| crystal | symmetry | system | theory | remark | result |
|---|---|---|---|---|---|
| CH3CH(CH3)OH* → CH3CH(CH2)OH* + H* on acac-precovered Ru(0001) (2.5 acac/nm²) | - | 1.59 nm² cell, acac: acetylacetonate | rev-vdW-DF2 | this method missed its lab check on clean surfaces' barriers | activation energy from the adsorbed reactant 0.94 eV |
| a-In-Zn-O (cation ratio In:Zn = 1:3) | - | Zn atom (bonded to 4 O at 1.96 to 2.03 Å), non-defective cell, melt-quench realization 7 | r²SCAN with semicore states | such values missed their lab check; a learned potential made the glass | C_Q(⁶⁷Zn) -17.9 MHz |
| a-Ga-Zn-O (cation ratio Ga:Zn = 1:2) | - | Zn atom (bonded to 5 O at 1.94 to 2.43 Å), non-defective cell, melt-quench realization 6 | r²SCAN with semicore states | such values missed their lab check; a learned potential made the glass | C_Q(⁶⁷Zn) 16.2 MHz |
| 4H-SiC | P63mc | Si on C's site next to Ti on Si's site, 4H polytype, charge +3, spin 1/2, on the quasi-cubic site of C and the quasi-cubic site of Si, about Cs symmetry, nucleus: Si with 3 C at 1.78 to 1.88 Å and 1 Ti at 2.25 Å, 2.25 Å from the atom with the most spin | HSE | the ground state is unsure; the isotropic part lacks core polarization | smallest-magnitude principal value of the ²⁹Si hyperfine tensor 15.0 MHz; intermediate-magnitude principal value of the ²⁹Si hyperfine tensor 15.4 MHz; largest-magnitude principal value of the ²⁹Si hyperfine tensor 25.3 MHz |